First-principles data

At the HSE06 (partly with r²SCAN force constants) + T-matrix and Boltzmann transport level, Cr_C in C [Fd-3m, cubic] (charge -1, 1 unpaired electron, no free-carrier scattering, 1e20 defects/cm³) (remark: the same calculation in r2SCAN missed its lab check on dopants that give free carriers; leaves out scattering by the defect's spin or reorientation; rough, as its electronic state depends on the k-points) shows a mean inverse phonon lifetime at 4 THz from defect-induced force-constant changes alone of 0.32 ns⁻¹, a mean inverse phonon lifetime at 6 THz from defect-induced force-constant changes alone of 1.8 ns⁻¹, a mean inverse phonon lifetime at 8 THz from defect-induced force-constant changes alone of 6.9 ns⁻¹, a mean inverse phonon lifetime at 12 THz from defect-induced force-constant changes alone of 210 ns⁻¹, a mean inverse phonon lifetime at 16 THz from defect-induced force-constant changes alone of 160 ns⁻¹ and a mean inverse phonon lifetime at 24 THz from defect-induced force-constant changes alone of 110 ns⁻¹. At the HSE06 (partly with r²SCAN force constants) + T-matrix and Boltzmann transport level, B_Ga in ZnInGaO4 [R3m, rhombohedral] (ordered model, neutral, 1e20 defects/cm³) (remark: the same calculation in r2SCAN missed its lab check; the real, disordered material conducts heat much less well) shows a mean inverse phonon lifetime at 0.5 THz from defect-induced force-constant changes alone of 0.019 ns⁻¹ and a mean inverse phonon lifetime at 1.5 THz from defect-induced force-constant changes alone of 1.7 ns⁻¹. At the r²SCAN + T-matrix and Boltzmann transport level, Ta_i in GaN (charge +3, no free-carrier scattering, 1e20 defects/cm³) (remark: this method missed its lab check on dopants that give free carriers; the defect's scattering is probably a little low) shows a mean inverse phonon lifetime at 1 THz from defect-induced force-constant changes alone of 1.4 ns⁻¹, a mean inverse phonon lifetime at 1.5 THz from defect-induced force-constant changes alone of 12 ns⁻¹, a mean inverse phonon lifetime at 2 THz from defect-induced force-constant changes alone of 110 ns⁻¹, a mean inverse phonon lifetime at 3 THz from defect-induced force-constant changes alone of 120 ns⁻¹, a mean inverse phonon lifetime at 4 THz from defect-induced force-constant changes alone of 150 ns⁻¹ and a mean inverse phonon lifetime at 6 THz from defect-induced force-constant changes alone of 150 ns⁻¹. According to r²SCAN + T-matrix and Boltzmann transport, Cr_Ge in Ge (neutral, 2 unpaired electrons, 1e20 defects/cm³) (remark: this method missed its lab check; leaves out scattering by the defect's spin or reorientation) has a mean inverse phonon lifetime at 0.5 THz from defect-induced force-constant changes alone of 0.066 ns⁻¹, a mean inverse phonon lifetime at 1 THz from defect-induced force-constant changes alone of 1.2 ns⁻¹, a mean inverse phonon lifetime at 1.5 THz from defect-induced force-constant changes alone of 11 ns⁻¹, a mean inverse phonon lifetime at 2 THz from defect-induced force-constant changes alone of 99 ns⁻¹, a mean inverse phonon lifetime at 3 THz from defect-induced force-constant changes alone of 61 ns⁻¹ and a mean inverse phonon lifetime at 4 THz from defect-induced force-constant changes alone of 12 ns⁻¹. At the r²SCAN + T-matrix and Boltzmann transport level, H_Te in ZnTe (charge +1, H relaxed off the site, like an interstitial beside a vacancy, no free-carrier scattering, 1e20 defects/cm³) (remark: this method missed its lab check on dopants that give free carriers; the defect's scattering is probably a little low) shows a mean inverse phonon lifetime at 0.5 THz from defect-induced force-constant changes alone of 0.70 ns⁻¹, a mean inverse phonon lifetime at 1 THz from defect-induced force-constant changes alone of 53 ns⁻¹, a mean inverse phonon lifetime at 1.5 THz from defect-induced force-constant changes alone of 79 ns⁻¹ and a mean inverse phonon lifetime at 2 THz from defect-induced force-constant changes alone of 83 ns⁻¹. At the PBEsol (partly with r²SCAN force constants) + T-matrix and Boltzmann transport level, interstitial P in cubic BAs [F-43m] (charge +1, no free-carrier scattering, 1e20 defects/cm³) (remark: the same calculation in r2SCAN missed its lab check on dopants that give free carriers; from a small supercell, whose images affect the defect strongly) shows a mean inverse phonon lifetime at 1.5 THz from defect-induced force-constant changes alone of 44 ns⁻¹, a mean inverse phonon lifetime at 2 THz from defect-induced force-constant changes alone of 310 ns⁻¹, a mean inverse phonon lifetime at 3 THz from defect-induced force-constant changes alone of 53 ns⁻¹, a mean inverse phonon lifetime at 4 THz from defect-induced force-constant changes alone of 100 ns⁻¹, a mean inverse phonon lifetime at 6 THz from defect-induced force-constant changes alone of 80 ns⁻¹ and a mean inverse phonon lifetime at 8 THz from defect-induced force-constant changes alone of 72 ns⁻¹. At the HSE06 (partly with r²SCAN force constants) + T-matrix and Boltzmann transport level, Br_O in monoclinic Ga2O3 (threefold (two octahedral Ga neighbors) O site, charge +1, no free-carrier scattering, 1e20 defects/cm³) (remark: the same calculation in r2SCAN missed its lab check on dopants that give free carriers; the defect's scattering is probably a little low) shows a mean inverse phonon lifetime at 1.5 THz from defect-induced force-constant changes alone of 2.6 ns⁻¹, a mean inverse phonon lifetime at 2 THz from defect-induced force-constant changes alone of 17 ns⁻¹, a mean inverse phonon lifetime at 3 THz from defect-induced force-constant changes alone of 66 ns⁻¹, a mean inverse phonon lifetime at 4 THz from defect-induced force-constant changes alone of 88 ns⁻¹ and a mean inverse phonon lifetime at 6 THz from defect-induced force-constant changes alone of 86 ns⁻¹. At the r²SCAN + T-matrix and Boltzmann transport level, Zn_Si in 4H-SiC (4H polytype, hexagonal (h) Si site, charge -1, 1 unpaired electron, no free-carrier scattering, 1e20 defects/cm³) (remark: this method missed its lab check on dopants that give free carriers; the defect's scattering is probably a little low; leaves out scattering by the defect's spin or reorientation; rough, as its electronic state depends on the k-points) shows a mean inverse phonon lifetime at 2 THz from defect-induced force-constant changes alone of 0.27 ns⁻¹, a mean inverse phonon lifetime at 3 THz from defect-induced force-constant changes alone of 1.4 ns⁻¹, a mean inverse phonon lifetime at 4 THz from defect-induced force-constant changes alone of 4.6 ns⁻¹, a mean inverse phonon lifetime at 6 THz from defect-induced force-constant changes alone of 36 ns⁻¹, a mean inverse phonon lifetime at 8 THz from defect-induced force-constant changes alone of 150 ns⁻¹ and a mean inverse phonon lifetime at 12 THz from defect-induced force-constant changes alone of 98 ns⁻¹. At the PBEsol (partly with r²SCAN force constants) + T-matrix and Boltzmann transport level, interstitial Ti in wurtzite AlN [P63mc] (charge +2, 2 unpaired electrons, no free-carrier scattering, 1e20 defects/cm³) (remark: the same calculation in r2SCAN missed its lab check on dopants that give free carriers; the defect's scattering is probably a little low; leaves out scattering by the defect's spin or reorientation) shows a mean inverse phonon lifetime at 2 THz from defect-induced force-constant changes alone of 0.61 ns⁻¹, a mean inverse phonon lifetime at 3 THz from defect-induced force-constant changes alone of 5.2 ns⁻¹, a mean inverse phonon lifetime at 4 THz from defect-induced force-constant changes alone of 43 ns⁻¹, a mean inverse phonon lifetime at 6 THz from defect-induced force-constant changes alone of 89 ns⁻¹, a mean inverse phonon lifetime at 8 THz from defect-induced force-constant changes alone of 160 ns⁻¹ and a mean inverse phonon lifetime at 12 THz from defect-induced force-constant changes alone of 210 ns⁻¹. At the HSE06 (partly with r²SCAN force constants) + T-matrix and Boltzmann transport level, As on Zr's site in monoclinic ZrO2 [P21/c] (charge -1, no free-carrier scattering, 1e20 defects/cm³) (remark: the same calculation in r2SCAN missed its lab check on dopants that give free carriers; the defect's scattering is probably a little low; the host's anharmonic force constants fit less well than usual) shows a mean inverse phonon lifetime at 8 THz from defect-induced force-constant changes alone of 120 ns⁻¹. According to r²SCAN + T-matrix and Boltzmann transport, Co_i in sapphire (Al2O3) (charge +1, 2 unpaired electrons, no free-carrier scattering, 1e20 defects/cm³) (remark: this method missed its lab check on dopants that give free carriers; the defect's scattering is probably a little low; leaves out scattering by the defect's spin or reorientation) has a mean inverse phonon lifetime at 2 THz from defect-induced force-constant changes alone of 0.73 ns⁻¹, a mean inverse phonon lifetime at 3 THz from defect-induced force-constant changes alone of 4.1 ns⁻¹, a mean inverse phonon lifetime at 4 THz from defect-induced force-constant changes alone of 14 ns⁻¹, a mean inverse phonon lifetime at 6 THz from defect-induced force-constant changes alone of 74 ns⁻¹, a mean inverse phonon lifetime at 8 THz from defect-induced force-constant changes alone of 150 ns⁻¹ and a mean inverse phonon lifetime at 12 THz from defect-induced force-constant changes alone of 150 ns⁻¹. According to r²SCAN + T-matrix and Boltzmann transport, Fe_B in BN [F-43m, cubic] (charge -2, 3 unpaired electrons, no free-carrier scattering, 1e20 defects/cm³) (remark: this method missed its lab check on dopants that give free carriers; the defect's scattering is probably a little low; leaves out scattering by the defect's spin or reorientation) has a mean inverse phonon lifetime at 3 THz from defect-induced force-constant changes alone of 0.16 ns⁻¹, a mean inverse phonon lifetime at 4 THz from defect-induced force-constant changes alone of 0.54 ns⁻¹, a mean inverse phonon lifetime at 6 THz from defect-induced force-constant changes alone of 3.2 ns⁻¹, a mean inverse phonon lifetime at 8 THz from defect-induced force-constant changes alone of 15 ns⁻¹, a mean inverse phonon lifetime at 12 THz from defect-induced force-constant changes alone of 250 ns⁻¹ and a mean inverse phonon lifetime at 16 THz from defect-induced force-constant changes alone of 170 ns⁻¹. According to r²SCAN + T-matrix and Boltzmann transport, Cr on Sn's site in rutile SnO2 [P42/mnm] (neutral, 2 unpaired electrons, 1e20 defects/cm³) (remark: this method missed its lab check; leaves out scattering by the defect's spin or reorientation) has a mean inverse phonon lifetime at 1.5 THz from defect-induced force-constant changes alone of 0.59 ns⁻¹, a mean inverse phonon lifetime at 2 THz from defect-induced force-constant changes alone of 1.9 ns⁻¹, a mean inverse phonon lifetime at 3 THz from defect-induced force-constant changes alone of 10 ns⁻¹, a mean inverse phonon lifetime at 4 THz from defect-induced force-constant changes alone of 36 ns⁻¹, a mean inverse phonon lifetime at 6 THz from defect-induced force-constant changes alone of 37 ns⁻¹ and a mean inverse phonon lifetime at 8 THz from defect-induced force-constant changes alone of 98 ns⁻¹. At the r²SCAN + T-matrix and Boltzmann transport level, substitutional vanadium on the Zn site in ZnO (charge +1, 2 unpaired electrons, no free-carrier scattering, 1e20 defects/cm³) (remark: this method missed its lab check on dopants that give free carriers; the defect's scattering is probably a little low; leaves out scattering by the defect's spin or reorientation) shows a mean inverse phonon lifetime at 1.5 THz from defect-induced force-constant changes alone of 0.60 ns⁻¹, a mean inverse phonon lifetime at 2 THz from defect-induced force-constant changes alone of 1.9 ns⁻¹, a mean inverse phonon lifetime at 3 THz from defect-induced force-constant changes alone of 15 ns⁻¹ and a mean inverse phonon lifetime at 4 THz from defect-induced force-constant changes alone of 8.6 ns⁻¹.